Computed values

Q: What does rev-vdW-DF2 give for H2 adsorbed on Mo(321) precovered with 6.3 I per nm² (1.11 nm² cell) (remark: this method missed its lab check on clean surfaces; an adsorbed state may be short-lived; it may split as it lands; it binds differently on the clean surface)?
A: The change in adsorption energy from the clean surface (positive if weaker) is 0.39 eV.

Q: What does RPBE//rev-vdW-DF2 give for a single O atom bound to the Ir(211) slab already carrying 1.6 C2H5C5H4 fragments per nm² (supercell area of 1.82 nm²) (remark: the same calculation in rev-vdW-DF2 missed its lab check on clean surfaces; the clean surface's cell may differ in width)?
A: The change in adsorption energy from the clean surface (positive if weaker) is -0.16 eV.

Task: estimate the r2SCAN+rVV10//rev-vdW-DF2 result for N2 on rhodium(111) with a Me-amd precoverage of 2.5 per nm² (1.57 nm² cell, Me-amd: N,N'-dimethylacetamidinate) (remark: the same calculation in rev-vdW-DF2 missed its lab check on clean surfaces; the slab's lower magnetic state isn't used; the clean surface's cell may differ in width).
Answer: change in adsorption energy from the clean surface (positive if weaker) -0.05 eV

Q: What does r2SCAN+rVV10//rev-vdW-DF2 give for AlI3* on Al/Co-terminated CoAl(110) precovered with 3.3 CH2CHCH2/nm² (supercell area of 0.91 nm²) (remark: the same calculation in rev-vdW-DF2 missed its lab check on clean surfaces; an adsorbate has partly split; it may split as it lands; a ligand has nearly left the adsorbed molecule; the slab's lower magnetic state isn't used)?
A: The change in adsorption energy from the clean surface (positive if weaker) is 1.38 eV.